A magnesium-for-copper substitution (Mg_Cu) in cubic Pt7Cu (space group Fm-3m) (1 of 4 replaced) was studied in PBEsol (remark: doubtful), where its substitutional energy equals -2.13 eV.

A (110)-cut slab of RhNiCuGa (film thickness ~8 Å) was studied in vdW-DF3-opt1, where its work function Φ equals 5.10 eV.

Within vdW-DF, the (100) surface of In8Sn3 (space group C2/m) (15.3 Å film) (remark: doubtful: the cells may differ in a second way, such as a distortion that only some of them made, so their differences needn't come from the stated change) is found to have an electronic DOS in a window of about ±0.2 eV centered on the Fermi energy of 0.398 states/eV per atom.

Within PBEsol, InAl2P2Sb (space group Cm) is found to have an E_f of -0.30 eV per atom.

Within PBEsol, the (110) surface plane of cubic RhInBi (space group F-43m) (11.4 Å thick film) is found to have a surface formation energy of 0.84 J m-2.

A neutral missing iridium atom (V_Ir) (12-fold site) in hexagonal Laves phase MgIr2 (supercell of 36 atoms, under iridium-rich conditions) was studied in MACE-MPA-0 (machine-learned potential), where its formation energy equals 1.22 eV.

The (10-11) surface of D019 WIr3 (space group P63/mmc) (16.1 Å film) was studied in HSE06 (remark: doubtful: it includes the strain energy of another functional's geometry), where its surface formation energy equals 3.65 J m-2.

Within PBEsol, the (001) surface of Al2MoO6 (space group P42/mnm) (8.6 Å film) is found to have a valence band maximum below the vacuum level of 5.33 eV.